With GGA-PBEsol, we obtain for In2YNaI6 [No. 146] an elastic constant C13 of 11.09 GPa, an elastic constant C33 of 14.10 GPa, an elastic constant C44 of 5.26 GPa, a Poisson's ratio (Hill average) of 0.383, a longitudinal speed of sound in a polycrystal of 2.053 km/s and a transverse speed of sound in a polycrystal of 0.894 km/s.